Computed values

We ran transition-state theory on HSE06-D3(BJ)//r2SCAN+rVV10 on tetrakis(dimethylamido)hafnium adsorbed on a full inhibitor layer of 1-hexyne (bound by BuCCH + OH* → C6H9* + H2O; 5.0 per nm²) on amorphous HfO2 surface with an OH density of 6.7 nm⁻² (at a gas pressure of 10 Pa, in a 1.19 nm² simulation cell) (remark: not checked against measurements; one patch of a glass that a learned potential made; with estimated vibrations) and found that its log10 of the equilibrium fractional coverage by the intact molecule, ignoring reactions (250 °C) is -8.6.